- an O vacancy near the interface of amorphous ZrO2 on amorphous Al2O3, 2.0 Å into the amorphous ZrO2 from interface 1, at a site bonded to 3 Zr: DFT (r2SCAN) (remark: one site in one model; a metastable level in HSE06; the glass itself may hold the carrier; the defect moves or rebonds away from this site; a nearby site is lower; a lower state of another sort isn't counted; not converged with the cell's size; a lower structure may be missing; the same calculation in HSE06 missed its lab check) trap energy E<sub>T</sub> − E<sub>V</sub> for the +2/+1 transition, with respect to the a-ZrO<sub>2</sub> valence band 3.51 eV
- interstitial O near the interface of amorphous ZrO2 on amorphous SiO2, 0.6 Å into the amorphous ZrO2 from interface 1, bonded to 2 O at charge +2, bonded to 2 Si + 1 Zr at charge -2: hybrid DFT (HSE06) (remark: one site in one model; includes a wider rearrangement of the stack; the defect moves or rebonds away from this site; not converged with the cell's size; an unsure charge correction; its depth differs with its charge; this method missed its lab check) trap energy E<sub>T</sub> − E<sub>V</sub> for the +1/-2 transition, with respect to the a-ZrO<sub>2</sub> valence band 1.57 eV, separation between the amorphous ZrO<sub>2</sub> conduction-band edge and the +1/-2 trap level, E<sub>C</sub> − E<sub>t</sub> 3.50 eV, trap energy E<sub>T</sub> − E<sub>V</sub> for the +1/-2 transition, with respect to the a-SiO<sub>2</sub> valence band 2.33 eV, separation between the amorphous SiO<sub>2</sub> conduction-band edge and the +1/-2 trap level, E<sub>C</sub> − E<sub>t</sub> 5.14 eV